Computed values

a Si dangling bond backed by two C and one N near the nitrided SiO2/4H-SiC(11-20) interface (0.6 Å into the 4H-SiC from interface 1, total charge 0, reaction: Si-H + NH3 → Si-NH2 + H2) was studied in HISS (remark: one path at one site in one model; a lower spin state wasn't relaxed; not checked against measurements), where its TS energy vs. isolated neutral passivated site + NH₃(g) equals 4.98 eV.